Within r2SCAN, Ca3CdO4 [I4/mmm] is found to have an electronic dielectric constant of 3.99, a lowest Γ-point optical vibrational wavenumber of 136 1/cm and a frequency of the highest optical mode at the Γ point (LO–TO splitting included) of 550 1/cm.
Mg2Al2Ta2O9 [P-3c1] was studied in r2SCAN, where its calculated band-gap energy equals 1.01 eV.